Computed values

At the PET-OMat-S (machine-learned potential) level, RuNiGe2 (space group Pmn21) shows a G_Hill of 68.76 GPa, a Young's modulus (Voigt–Reuss–Hill average) of 179.9 GPa, a Hill-averaged Poisson ratio of 0.308, a polycrystalline longitudinal elastic wave velocity vl of 5.321 km s⁻¹, a S-wave velocity of the polycrystalline material of 2.802 km s⁻¹ and a θD from elastic constants of 382.9 K.
At the DFT-PBEsol level, the (001) surface plane of lautite (CuAsS) (space group Pnma) (film 8.1 angstroms in thickness) shows a density of states N(E) averaged over approximately EF ± 0.2 eV of 0.528 states/eV per atom.
According to r2SCAN+rVV10, a two-dimensional (2D) nanosheet of monoclinic TiSn₂Se₆ (space group C2/m) (layer number N = 1) has a density of states N(E) averaged over approximately EF ± 0.2 eV of 0.163 states/eV per atom.
According to DFT-r2SCAN, As substituting for Ge in TaGe2 (space group P3212) (1 in 18) (remark: doubtful: it includes the strain energy of another functional's geometry) has a substitution energy E_sub of 0.07 eV.
At the DFT-r2SCAN level, Y3Ag2AuMg3 (space group Amm2) shows an average nearest-neighbor distance around Au (CN = 6) of 2.863 Å.
According to DFT (LDA), the (010) surface plane of monoclinic Pt₂NiCd (space group C2/m) (film 8.3 angstroms in thickness) has a work function φ of 5.03 eV.
According to DFT-r2SCAN, a neutral missing titanium atom (VTi) (site 1 of 2) in orthorhombic Ti₂SiGe (space group Pmmm) (32-atom supercell, -1.2% in-plane biaxial strain, (100)-oriented in the ordered crystal's frame, pure-element reservoirs) (remark: doubtful: it includes the strain energy of another functional's geometry) has an E_f of 1.74 eV.
At the DFT-PBE level, sphalerite ZnTe shows a unit-cell parameter a of 6.167 Å, a calculated density of 5.466 g/cc, an average distance from each atom to its closest neighbor of 2.670 Å and an average nearest-neighbor distance around Zn (CN = 4) of 2.670 Å. Experimentally, it has a = 6.103 Å (cubic) and a density of 5.51 g/cm³ (300 K).